Computed values

Formula	Space group	Case	Method	Remark	Electron effective mass [m_e]
cubic caesium tin bromide	-	+1% equibiaxial strain in (110)	GGA-PBEsol	doubtful: the gap is so narrow that the bands may be inverted	0.07
ZnPb₃O₄	I4mm	-	PBE+D3(BJ)	-	0.48
HfTiS₄	P4̄m2	-	GGA-PBEsol	doubtful: the gap is so narrow that the bands may be inverted	0.10
B₅NP₄	Cm	under uniaxial strain of -3% in the [010] direction	GGA-PBEsol	-	0.39
MgCdZn₂S₄	P3m1	uniaxial strain ∥ [112̄0]: +1.5%, transverse dimensions constant	GGA-PBE	-	0.17
Sn3N4	P31c	-	DFT-LDA	doubtful: the gap is so narrow that the bands may be inverted	0.10
HfZrS3Se	P3m1	-	DFT-LDA	doubtful: the gap is so narrow that the bands may be inverted	0.48
cubic SrSnO3	Pm-3m	-	GGA-PBEsol	-	0.19
KCr₃O₈	C2/m	under uniaxial strain of +2% in the [001] direction	GGA-PBE	-	1.13
GaB₇N₈	Imm2	at 1.5 gigapascals	rev-vdW-DF2	-	0.51
K2TeOF4	Cmcm	-	GGA-PBEsol	-	1.46
GaAl₅As₆	Pmm2	-3% equibiaxial strain in (001)	GGA-PBE	-	0.34
scheelite-type silver pertechnetate	-	-	r2SCAN meta-GGA	-	1.16
BaPbZr₂O₆	Pmm2	+3% equibiaxial strain in (001)	LAK	doubtful	0.99
Mo4S7Se	Cm	-	PBE+D3(BJ)	doubtful	0.57
Ca₅As₃H	P6₃/mcm	-1% equibiaxial strain in (0001)	GGA-PBE	-	0.82
MgLaAlO₄	I4mm	-	r2SCAN meta-GGA	-	0.38
LiBeAs	P6₃/mmc	-	PBEsol+D3	-	0.32
Al₃B₅N₈	Pmm2	-	rev-vdW-DF2	-	0.66
SrAl₂TiO₆	P3̄m1	-	GGA-PBE	-	3.43
ilmenite-type MnNiO₃	R3̄	-	GGA-PBEsol	-	2.78
Al₅P₂As₂Sb	I4̄m2	-	GGA-PBEsol	-	0.36
caesium calcium hydride (CsCaH₃)	Pm3̄m	+1% equibiaxial strain in (111)	r2SCAN+D4	-	0.47
HAlO₂	-	2D sheet, uniaxially strained in-plane by +2.4%, normal to a shortest lattice vector, remaining dimensions unchanged	r2SCAN+D4	doubtful: the differences between the cells may be largely numerical noise or rounding	0.67
Cd₃MnTe₄	Pmm2	-	r2SCAN meta-GGA	-	0.15
Ga₂AsBr	R3m	-	rev-vdW-DF2	doubtful	0.17
B2NP	P-6m2	at 6 GPa	GFN1-xTB (tight binding)	doubtful: it relaxed to a cell whose proportions differ from the given one's by over 8%	0.54
PbBi₂Se₄	-	2D sheet, in-plane uniaxial ε = +3%, ⊥ shortest lattice translation	WC	-	0.11
SnZnO₂	P4mm	-	DFT-LDA	-	0.51
Ge₄S₃Se	Imm2	-	rev-vdW-DF2	-	0.26
CsLiNb₂O₆	R3m	-	vdW-DF-C09	-	1.43
ScSn2TaO6	Pmm2	-	GGA-PBE	-	0.37